Calculated properties

At the scalar-relativistic MP2 level, an isolated neutral Os–Ir atom pair (lowest-energy electronic solution found, classical scattering integral over the repulsive part of the pair potential, energy as ECM) (remark: not checked against measurements; far from CCSD(T), as second order isn't enough) shows a momentum-transfer cross section (at 100 eV) of 5.20 Å² and a momentum-transfer cross section (at 300 eV) of 3.62 Å². At the scalar-relativistic MP2 level, an isolated neutral Ta–Pb atom pair (lowest-energy electronic solution found, classical scattering integral over the repulsive part of the pair potential, energy as ECM) (remark: not checked against measurements; less sure, as one determinant describes the pair poorly) shows a momentum-transfer cross section (at 100 eV) of 5.94 Å² and a momentum-transfer cross section (at 300 eV) of 3.88 Å².